[r²SCAN ΔSCF] non-crystalline InGaZnO₄, In atom (with a share of the trapped electrons; neighbours O at 2.19, 2.25 and 2.28 Å; nearest metal In at 2.80 Å; 1.86 Å from the defect) at an O vacancy (charge 0; the missing O was bonded to 2 In and 1 Ga; nearest metals In at 1.9 Å, In at 1.9 Å, Ga at 3.0 Å, In at 3.1 Å and Ga at 3.5 Å) (remark: not checked against measurements; a learned potential made the glass): E_B(In 3d) − ⟨E_B(In 3d, defect-free film)⟩ = -0.17 eV